{"compound": "Cd2HgS2Te", "space_group": "Imm2", "method": "HSE06", "enthalpy of formation [eV per atom]": -0.6}
{"compound": "FeHf2MnRu4", "space_group": "I4/mmm", "method": "PBEsol", "enthalpy of formation [eV per atom]": -0.2}
{"compound": "Nb2ReZn", "space_group": "P4/mmm", "method": "BLYP", "enthalpy of formation [eV per atom]": -0.1}
{"compound": "AsBeCs", "space_group": "C2/m", "method": "PBEsol", "enthalpy of formation [eV per atom]": -0.4}
{"compound": "AsKLiRb", "space_group": "F-43m", "method": "PBEsol", "enthalpy of formation [eV per atom]": -0.1}
{"compound": "ordered HgS0.5Se0.25Te0.25", "space_group": "R3m", "method": "HSE06", "enthalpy of formation [eV per atom]": -0.2}
{"compound": "AgAlTe4Zn2", "space_group": "I-42m", "method": "optPBE-vdW", "enthalpy of formation [eV per atom]": -0.4}
{"compound": "NbPtGa", "space_group": "F-43m", "method": "PBEsol", "enthalpy of formation [eV per atom]": -0.6}
{"compound": "ordered CaMg0.5Zn0.5Ga2Al", "space_group": "C222", "method": "r²SCAN+SOC", "enthalpy of formation [eV per atom]": -0.4}
{"compound": "LiIn2BiS2", "space_group": "I-4m2", "method": "GAM", "enthalpy of formation [eV per atom]": -0.4}
{"compound": "AlNbZn2", "space_group": "P4/mmm", "method": "OFR2", "enthalpy of formation [eV per atom]": -0.3}
{"compound": "Mg2NOSc6", "space_group": "Fm-3m", "method": "r2SCAN", "enthalpy of formation [eV per atom]": -1.2}
{"compound": "Ta2Ag", "space_group": "I4/mmm", "method": "PET-OMAD-S (machine-learned potential)", "enthalpy of formation [eV per atom]": 0.2}
{"compound": "Al2C4Ti3W3", "space_group": "P-3m1", "method": "r²SCAN+SOC", "enthalpy of formation [eV per atom]": -0.4}
{"compound": "dicalcium stannate (Ca2SnO4)", "space_group": "Pbam", "method": "HSE06", "enthalpy of formation [eV per atom]": -2.5}
{"compound": "Au3Cu5", "space_group": "Cmmm", "method": "HSE06", "enthalpy of formation [eV per atom]": -0.1}
{"compound": "ordered Cs0.5Rb0.5VN2", "space_group": "F-43m", "method": "HSE06", "enthalpy of formation [eV per atom]": -0.8}
{"compound": "TaPt2", "space_group": "I4/mmm", "method": "PBEsol", "enthalpy of formation [eV per atom]": -0.7}
{"compound": "Cd2SnPbBi4", "space_group": "I-4", "method": "WC", "remark": "doubtful: it includes the strain energy of another functional's geometry", "enthalpy of formation [eV per atom]": 0.2}
{"compound": "BaP3", "space_group": "P21/c", "method": "PET-MAD-S 1.6 (machine-learned potential)", "enthalpy of formation [eV per atom]": -0.8}
{"compound": "Li5PTe", "space_group": "P4/mmm", "method": "SCAN", "enthalpy of formation [eV per atom]": -0.9}
{"compound": "ordered Sn0.4Si0.6", "space_group": "Cm", "method": "AM05", "remark": "doubtful: it includes the strain energy of another functional's geometry", "enthalpy of formation [eV per atom]": 0.1}
{"compound": "GaN6Sc5", "space_group": "Cm", "method": "TM", "enthalpy of formation [eV per atom]": -1.4}
{"compound": "Ag2HfI6", "space_group": "R-3", "method": "vdW-DF", "enthalpy of formation [eV per atom]": -0.9}
{"compound": "dicadmium stannate (Cd2SnO4)", "space_group": "Pbam", "method": "OFR2", "enthalpy of formation [eV per atom]": -1.4}
{"compound": "F3KLi2", "space_group": "Immm", "method": "mBEEF", "enthalpy of formation [eV per atom]": -3.1}
{"compound": "MgAu2SnTe4", "space_group": "I-4", "method": "r2SCAN", "enthalpy of formation [eV per atom]": -0.3}
{"compound": "Ta2WNbC4", "space_group": "Cmmm", "method": "optB88-vdW", "enthalpy of formation [eV per atom]": -0.5}
{"compound": "AgGeP", "space_group": "R3m", "method": "BEEF-vdW", "enthalpy of formation [eV per atom]": 0.0}
{"compound": "ordered Bi2AsTe0.5Se1.5", "space_group": "Cm", "method": "BEEF-vdW", "enthalpy of formation [eV per atom]": -0.2}
{"compound": "AgKLiTe4V", "space_group": "I-4", "method": "r²SCAN+SOC", "enthalpy of formation [eV per atom]": -0.6}
{"compound": "ScAgCuIn", "space_group": "F-43m", "method": "LDA", "enthalpy of formation [eV per atom]": -0.3}